Computed values

* RbAgI₂ (space group I4̄m2, no. 119), (100) face, 9.0 Å film: LDA IP 5.54 eV
* SrTa₂O₆ (space group P3̄1m, no. 162), (112̄0) face, 7.9 Å film: PBEsol IP 7.56 eV
* Ge2Bi2Se5 (space group Cm), (010) surface, 11.5 Å film: HSE06 IP 4.95 eV
* Hf₂SnSe₆, ultrathin sheet: HSEsol IP 6.46 eV
* InGaTe₂ (space group I4/mcm, no. 140), (101) face, 7.8 Å film: MGGAC IP 4.51 eV
* Sr₂ScO₃Cl (space group P4/nmm, no. 129), (100) face, 6.1 Å film: r²SCAN IP 4.38 eV
* ZnMoO₄ (space group C2/c, no. 15), ultrathin sheet, 1 layer: rVV10 IP 7.71 eV
* BaSr₂Fe₂O₆ (space group I4/mmm, no. 139), (101) face, 7.6 Å film: HSE06 (remark: not the ground state; doubtful: this k-mesh is coarse for a metal) IP 4.59 eV
* BeHgS₂ (space group R3m, no. 160), (112̄0) face, 3.7 Å film: LDA+SOC IP 6.46 eV
* La₂OSe₂ (space group Cmc2₁, no. 36), (110) face, 16.1 Å film: LDA IP 5.13 eV
* InGa₄P₅ (space group R3m, no. 160), (112̄0) face, 5.9 Å film: r²SCAN IP 5.56 eV
* RaSr₂F₆ (space group I4/mmm, no. 139), (100) face, 8.4 Å film: HLE16 IP 8.08 eV
* LiAgMoO₄ (space group I4̄, no. 82), (100) face, 12.6 Å film: r²SCAN IP 7.14 eV
* Pb5SSe3Te (space group I4mm), (100) surface, 8.7 Å film: HISS IP 5.05 eV
* AgSbS₂ (space group P4mm, no. 99), (100) face, 8.2 Å film: r²SCAN IP 4.98 eV
* TlPtAsO₆ (space group P312, no. 149), (112̄0) face, 7.6 Å film: PBEsol IP 6.80 eV
* Sr₂CN₂F₂ (space group P3̄m1, no. 164), (101̄1) face, 9.6 Å film: r2SCAN+SOC IP 4.81 eV
* Pd₂Se₃ (space group Cmcm, no. 63), ultrathin sheet, 2 layers: TASK IP 4.82 eV
* AuAsO₄ (space group I4̄, no. 82), (100) face, 15.1 Å film: LDA IP 8.05 eV
* Mg2SeI2 (space group R-3m), sheet, 3 layers: HSE06+D3 IP 6.74 eV
* Li₄BaAs₂ (space group R3̄m, no. 166), (112̄0) face, 11.1 Å film: mBEEF IP 3.86 eV
* Sr₂La₄Sn₃O₂ (space group I4/mmm, no. 139), (101) face, 9.7 Å film: HISS+SOC IP 2.56 eV
* BaThSb2 (space group R-3m), (11-20) surface, 9.2 Å film: r²SCAN IP 3.75 eV
* CdZn₂SeTe₂ (space group I4̄m2, no. 119), (100) face, 8.6 Å film: r2SCAN+D4 IP 5.42 eV